Simulation summary

r2SCAN run on tetragonal Sr2MnCu3As4 (P-4m2, #115), Sb_As center (site 2 of 3), sublattice concentration 1/16 (remark: not the ground state) finished: density of states within about 0.4 eV of the Fermi level = 0.194 states/eV per atom, spin polarisation near the Fermi level = 7.89 %, net spin moment of the cell = 19.59 μB, largest spin moment on one atom = 4.264 μB
PBEsol+DMFT run on L12 MnPt3, Zn_Pt center, sublattice concentration 1/24 finished: largest lasting moment of a d shell in the paramagnet = 3.943 μB, largest instantaneous moment of a d shell = 4.051 μB
PET-OMat-S (machine-learned potential) run on AuNi5Te8 (I-4m2), neutral Te vacancy (next to 1 Au and 3 Ni), 28-atom cell, from the pure elements finished: formation energy = 1.11 eV
r2SCAN run on tetragonal NpFe4Al8 (I4/mmm, #139), Si_Al center (14-fold site), x_Si = 12.5% finished: density of states within about 0.4 eV of the Fermi level = 0.540 states/eV per atom, spin polarisation near the Fermi level = -14.21 %, net spin moment of the cell = 9.647 μB, largest spin moment on one atom = 3.334 μB
r2SCAN run on monoclinic Y2AlGaO6 (P21/c, #14) finished: formation energy = -3.37 eV/atom
r2SCAN run on tetragonal PdCuZn2 (P4/mmm, #123), In_Pd center, sublattice concentration 1/8 finished: density of states within about 0.4 eV of the Fermi level = 0.286 states/eV per atom
PBEsol+DMFT run on CrAu8 (I4/mmm), (100) surface, 8.6 Å film finished: largest lasting moment of a d shell in the paramagnet = 4.504 μB, largest instantaneous moment of a d shell = 4.564 μB
PBEsol run on monoclinic Li4BaSrO4 (C2/m, #12) (remark: doubtful) finished: calculated band gap = 3.39 eV